Simulation summary

the aqueous oxidation of the Si-H bond of Si(NH<sub>2</sub>)<sub>3</sub>-H (a cluster model of H-rich nitride or polysilazane) by H<sub>2</sub>O<sub>2</sub> (3 further explicit waters, etchant at 1 mol/L, an alternative to the lowest path found, multistep oxidation) was studied in LC-ωPBE-D3(BJ)/SMD//B3LYP-D4 (remark: this method missed its lab check; the vibrations don't confirm a saddle), where its free energy of activation ΔG<sub>act</sub> (25 °C, max. rise from reactants or any prior minimum) equals 123.8 kJ/mol.

Os at the Ti position in tetragonal TiSrO<sub>3</sub> (net spin 2 μB at charge +2 and 3 μB at charge +1) was studied in DD-r2SCAN (remark: the carrier changes its orbital on the way; depends on the cell's size; may include a distortion of the host itself; from an extrapolated curve; such barriers missed their lab check, and real ones can be far lower), where its classical h⁺ capture barrier (CCD curve crossing, q<sub>initial</sub> = +1) equals 0.07 eV.